Calculated properties

- orthorhombic aluminum titanium oxide (AlTi$_2$O$_5$) (Cmcm): r2SCAN+U unsigned quadrupole coupling constant (QCC) of Ti 24.4 MHz, highest-frequency Ti NQR line 5.03 MHz
- orthorhombic BeAsBr (Cmcm): r2SCAN+rVV10 unsigned quadrupole coupling constant (QCC) of As 221 MHz, highest-frequency As NQR line 114 MHz, V$_{zz}$(Br) -24.3 ×10²¹ V/m², electric field gradient asymmetry η at the bromine nucleus 0.69, unsigned quadrupole coupling constant (QCC) of Br 181 MHz, highest-frequency Br NQR line 97.6 MHz
- ScCuAl (Imma): r2SCAN unsigned quadrupole coupling constant (QCC) of Cu 10.1 MHz, highest-frequency Cu NQR line 5.66 MHz, V$_{zz}$(Al) 0.79 ×10²¹ V/m², electric field gradient asymmetry η at the aluminum nucleus 0.14, unsigned quadrupole coupling constant (QCC) of Al 2.79 MHz, highest-frequency Al NQR line 0.832 MHz
- ZrNbN2 (Pbcm): r2SCAN unsigned quadrupole coupling constant (QCC) of Nb 12.9 MHz, highest-frequency Nb NQR line 2.11 MHz
- hexagonal Ni-Cu compound NiCu$_3$ (P6$_3$/mmc): r2SCAN unsigned quadrupole coupling constant (QCC) of Cu 3.47 MHz, highest-frequency Cu NQR line 1.90 MHz
- Pd2TaAl (P4/mmm): r2SCAN unsigned quadrupole coupling constant (QCC) of Al 0.182 MHz, highest-frequency Al NQR line 0.054 MHz
- orthorhombic AcPuPO$_2$ (Cmcm): r2SCAN unsigned quadrupole coupling constant (QCC) of O 0.594 MHz, highest-frequency O NQR line 0.158 MHz
- tetragonal Ba-Ca-Ag-Bi compound Ba$_2$CaAg$_3$Bi$_4$ (P-4m2): r2SCAN+rVV10 unsigned quadrupole coupling constant (QCC) of Ca 0.591 MHz, highest-frequency Ca NQR line 0.127 MHz
- rhombohedral zirconium niobium oxide (ZrNb$_3$O$_6$) (R-3): r2SCAN unsigned quadrupole coupling constant (QCC) of Nb 38.9 MHz, highest-frequency Nb NQR line 6.37 MHz
- monoclinic Rb2KYBr6 (P2_1/c): r2SCAN+rVV10 unsigned quadrupole coupling constant (QCC) of K 0.815 MHz, highest-frequency K NQR line 0.414 MHz, V$_{zz}$(Y) 0.95 ×10²¹ V/m², electric field gradient asymmetry η at the yttrium nucleus 0.42
- orthorhombic Sc-Cu-Al compound Sc$_3$CuAl (Cmcm): r2SCAN unsigned quadrupole coupling constant (QCC) of Al 0.309 MHz, highest-frequency Al NQR line 0.083 MHz
- V2MoCr (P4/mmm): r2SCAN unsigned quadrupole coupling constant (QCC) of Mo 0.449 MHz, highest-frequency Mo NQR line 0.135 MHz, V$_{zz}$(Cr) -1.01 ×10²¹ V/m², electric field gradient asymmetry η at the chromium nucleus 0.00, unsigned quadrupole coupling constant (QCC) of Cr 3.66 MHz, highest-frequency Cr NQR line 1.83 MHz
- monoclinic C$_{18}$H$_{10}$Br$_2$N$_2$O$_4$ (P2$_1$/c): r2SCAN+rVV10 unsigned quadrupole coupling constant (QCC) of Br 582 MHz, highest-frequency Br NQR line 292 MHz
- cubic molybdenum cobalt platinum nitride (Mo$_3$CoPtN) (P2$_1$3): r2SCAN unsigned quadrupole coupling constant (QCC) of Co 8.44 MHz, highest-frequency Co NQR line 1.81 MHz, V$_{zz}$(N) 0.34 ×10²¹ V/m², electric field gradient asymmetry η at the nitrogen nucleus 0.00, unsigned quadrupole coupling constant (QCC) of N 0.167 MHz, highest-frequency N NQR line 0.125 MHz
- trigonal potassium sodium iridium fluoride (KNaIrF$_6$) (P312): r2SCAN unsigned quadrupole coupling constant (QCC) of Na 1.68 MHz, highest-frequency Na NQR line 0.841 MHz, V$_{zz}$(F) 16.5 ×10²¹ V/m², electric field gradient asymmetry η at the fluorine nucleus 0.24
- monoclinic magnesium palladium arsenide (MgPd$_3$As) (C2/m): r2SCAN unsigned quadrupole coupling constant (QCC) of As 13.6 MHz, highest-frequency As NQR line 6.84 MHz
- orthorhombic Nb-Fe-Ni-Ru compound NbFeNiRu (Pmmm): r2SCAN unsigned quadrupole coupling constant (QCC) of Ru 68.0 MHz, highest-frequency Ru NQR line 20.3 MHz
- rhombohedral Na$_2$Sr(CO$_3$)$_2$ (R-3): r2SCAN unsigned quadrupole coupling constant (QCC) of O 7.63 MHz, highest-frequency O NQR line 2.02 MHz
- La3ReO6Cl3 (P63/m): r2SCAN unsigned quadrupole coupling constant (QCC) of Re 3947 MHz, highest-frequency Re NQR line 1184 MHz, V$_{zz}$(O) 6.22 ×10²¹ V/m², electric field gradient asymmetry η at the oxygen nucleus 0.99, unsigned quadrupole coupling constant (QCC) of O 3.85 MHz, highest-frequency O NQR line 1.02 MHz
- CaNi4SbAs2 (P4/mmm): r2SCAN unsigned quadrupole coupling constant (QCC) of Ni 10.5 MHz, highest-frequency Ni NQR line 5.30 MHz, V$_{zz}$(Sb) 6.76 ×10²¹ V/m², electric field gradient asymmetry η at the antimony nucleus 0.00, unsigned quadrupole coupling constant (QCC) of Sb 88.8 MHz, highest-frequency Sb NQR line 26.6 MHz
- Sr2Co2GaC (Immm): r2SCAN unsigned quadrupole coupling constant (QCC) of Co 50.6 MHz, highest-frequency Co NQR line 10.7 MHz, V$_{zz}$(Ga) -12.6 ×10²¹ V/m², electric field gradient asymmetry η at the gallium nucleus 0.57, unsigned quadrupole coupling constant (QCC) of Ga 52.0 MHz, highest-frequency Ga NQR line 27.4 MHz
- tetragonal Mo-Fe-Ni compound MoFe$_2$Ni (I-4m2): r2SCAN unsigned quadrupole coupling constant (QCC) of Ni 7.26 MHz, highest-frequency Ni NQR line 3.63 MHz
- orthorhombic InSb(P$_2$O$_7$)$_2$ (Pna2$_1$): r2SCAN unsigned quadrupole coupling constant (QCC) of Sb 45.5 MHz, highest-frequency Sb NQR line 13.4 MHz
- orthorhombic barium dysprosium cobalt oxide (BaDy$_2$CoO$_5$) (Immm): r2SCAN+U unsigned quadrupole coupling constant (QCC) of Co 133 MHz, highest-frequency Co NQR line 28.5 MHz